hydroxylated monoclinic ZrO$_2$ (-111) facet with 4.5 μ-OH groups per nm², Br atom (bonded to H, and to Zr of the surface) of intact adsorbed HBr, adsorbate coverage of 0.75 per nm² by HSE06 ΔSCF on r2SCAN+rVV10 geometries (remark: its lab check passed, but had no case like this; at best metastable, as a reacted form is lower) => core-level Br 3d5/2 binding energy (from the vacuum level of the adsorbate-free surface, calibrated to one measured line) 76.42 eV